DFT results

Task: estimate the transition-state theory on rev-vdW-DF2//r²SCAN+rVV10 (no better than guessing on published processes) result for the initial uptake of bis(ethylcyclopentadienyl)ruthenium with no inhibitor on bare Ru(0001) versus AlN(0001), with NH2 on three in four of the top Al atoms and NH3 on the rest (precursor at 10 Pa) (remark: this method missed its lab check on sticking probabilities; first steps on ideal surfaces, not a film's selectivity; this approach missed its lab check on selectivity; uptake on AlN may be too low; uptake on Ru(0001) may be too high).
Answer: log10 of the uptake rate ratio of Ru(0001) to AlN at 150 °C 37.0, log10 of the uptake rate ratio of Ru(0001) to AlN at 250 °C 30.8 and log10 of the uptake rate ratio of Ru(0001) to AlN at 350 °C 26.5